Ca<sub>2</sub>Cu<sub>6</sub>P<sub>5</sub> [#139], r2SCAN structure by HSE06 hybrid DFT -> areal ballistic conductance for transport normal to the (001) plane 0.145 ×10¹⁵ S/m², areal ballistic conductance for transport normal to the (100) plane 0.241 ×10¹⁵ S/m², areal ballistic conductance for transport normal to the (110) plane 0.237 ×10¹⁵ S/m², areal ballistic conductance for transport normal to the (101) plane 0.241 ×10¹⁵ S/m², areal ballistic conductance for transport normal to the (111) plane 0.237 ×10¹⁵ S/m²
epsilon-dititanium nitride, r2SCAN structure by HSE06 hybrid DFT -> areal ballistic conductance for transport normal to the (001) plane 0.823 ×10¹⁵ S/m², areal ballistic conductance for transport normal to the (100) plane 0.417 ×10¹⁵ S/m², areal ballistic conductance for transport normal to the (110) plane 0.413 ×10¹⁵ S/m², areal ballistic conductance for transport normal to the (101) plane 0.744 ×10¹⁵ S/m², areal ballistic conductance for transport normal to the (111) plane 0.694 ×10¹⁵ S/m²
La<sub>2</sub>Zn<sub>5</sub>Pb [#63], r2SCAN structure, axes a < c < b by LAK -> areal ballistic conductance for transport normal to the (001) plane 0.249 ×10¹⁵ S/m², areal ballistic conductance for transport normal to the (100) plane 0.378 ×10¹⁵ S/m², areal ballistic conductance for transport normal to the (010) plane 0.176 ×10¹⁵ S/m², areal ballistic conductance for transport normal to the (110) plane 0.368 ×10¹⁵ S/m², areal ballistic conductance for transport normal to the (101) plane 0.356 ×10¹⁵ S/m², areal ballistic conductance for transport normal to the (011) plane 0.235 ×10¹⁵ S/m²
SrPdTl<sub>2</sub> [#63], r2SCAN structure, axes a < c < b by r2SCAN + SOC -> areal ballistic conductance for transport normal to the (111) plane 0.439 ×10¹⁵ S/m²
LaNiGa<sub>2</sub> [#65], r2SCAN structure, axes a < c < b by LAK -> areal ballistic conductance for transport normal to the (111) plane 0.649 ×10¹⁵ S/m²
β-MgPd3 [Pm-3m] by RPBE (remark: not checked against measurements) -> areal ballistic conductance for transport normal to the (001) plane 0.852 ×10¹⁵ S/m², areal ballistic conductance for transport normal to the (110) plane 0.895 ×10¹⁵ S/m², areal ballistic conductance for transport normal to the (111) plane 0.902 ×10¹⁵ S/m², orientation-averaged ballistic conductance per unit area 0.884 ×10¹⁵ S/m²
η-AuSn4 [Ccce], r2SCAN structure, axes c < a < b by r2SCAN + SOC -> areal ballistic conductance for transport normal to the (001) plane 0.458 ×10¹⁵ S/m², areal ballistic conductance for transport normal to the (100) plane 0.507 ×10¹⁵ S/m², areal ballistic conductance for transport normal to the (010) plane 0.462 ×10¹⁵ S/m², areal ballistic conductance for transport normal to the (110) plane 0.508 ×10¹⁵ S/m², areal ballistic conductance for transport normal to the (101) plane 0.483 ×10¹⁵ S/m², areal ballistic conductance for transport normal to the (011) plane 0.467 ×10¹⁵ S/m²
Li2Rh3B2 [Pbam], r2SCAN structure, axes c < a < b by r2SCAN meta-GGA -> areal ballistic conductance for transport normal to the (111) plane 0.364 ×10¹⁵ S/m²
D022 VNi<sub>3</sub> by GGA-PBEsol (remark: not checked against measurements) -> areal ballistic conductance for transport normal to the (001) plane 0.648 ×10¹⁵ S/m², areal ballistic conductance for transport normal to the (100) plane 0.616 ×10¹⁵ S/m², areal ballistic conductance for transport normal to the (110) plane 0.654 ×10¹⁵ S/m², areal ballistic conductance for transport normal to the (101) plane 0.618 ×10¹⁵ S/m², areal ballistic conductance for transport normal to the (111) plane 0.654 ×10¹⁵ S/m², orientation-averaged ballistic conductance per unit area 0.642 ×10¹⁵ S/m²
La<sub>4</sub>Al<sub>5</sub>Br<sub>2</sub> [#65], r2SCAN structure, axes c < a < b by HSE06 hybrid DFT -> areal ballistic conductance for transport normal to the (111) plane 0.173 ×10¹⁵ S/m²
SrMgIn<sub>3</sub> [#119], r2SCAN structure by HSE06 hybrid DFT -> areal ballistic conductance for transport normal to the (001) plane 0.208 ×10¹⁵ S/m², areal ballistic conductance for transport normal to the (100) plane 0.325 ×10¹⁵ S/m², areal ballistic conductance for transport normal to the (110) plane 0.357 ×10¹⁵ S/m², areal ballistic conductance for transport normal to the (101) plane 0.314 ×10¹⁵ S/m², areal ballistic conductance for transport normal to the (111) plane 0.347 ×10¹⁵ S/m²
titanium diphosphide (TiP<sub>2</sub>) [#62], r2SCAN structure, axes b < a < c by GGA-PBEsol -> areal ballistic conductance for transport normal to the (111) plane 0.226 ×10¹⁵ S/m²
Y6Pt13Ga4 [Im-3m], r2SCAN structure by GGA-PBEsol -> areal ballistic conductance for transport normal to the (001) plane 0.242 ×10¹⁵ S/m², areal ballistic conductance for transport normal to the (110) plane 0.243 ×10¹⁵ S/m², areal ballistic conductance for transport normal to the (111) plane 0.245 ×10¹⁵ S/m²
Hf<sub>2</sub>GaSb<sub>3</sub> [#115], r2SCAN structure by r2SCAN meta-GGA -> areal ballistic conductance for transport normal to the (001) plane 0.170 ×10¹⁵ S/m², areal ballistic conductance for transport normal to the (100) plane 0.458 ×10¹⁵ S/m², areal ballistic conductance for transport normal to the (110) plane 0.404 ×10¹⁵ S/m², areal ballistic conductance for transport normal to the (101) plane 0.423 ×10¹⁵ S/m², areal ballistic conductance for transport normal to the (111) plane 0.391 ×10¹⁵ S/m²
D023 zirconium trialuminide, D023 structure by RPBE (remark: not checked against measurements) -> areal ballistic conductance for transport normal to the (001) plane 0.285 ×10¹⁵ S/m², areal ballistic conductance for transport normal to the (100) plane 0.427 ×10¹⁵ S/m², areal ballistic conductance for transport normal to the (110) plane 0.424 ×10¹⁵ S/m², areal ballistic conductance for transport normal to the (101) plane 0.424 ×10¹⁵ S/m², areal ballistic conductance for transport normal to the (111) plane 0.421 ×10¹⁵ S/m², orientation-averaged ballistic conductance per unit area 0.383 ×10¹⁵ S/m²
K<sub>3</sub>Hg<sub>11</sub> [#71], r2SCAN structure, axes a < b < c by HSE06 hybrid DFT -> areal ballistic conductance for transport normal to the (111) plane 0.275 ×10¹⁵ S/m²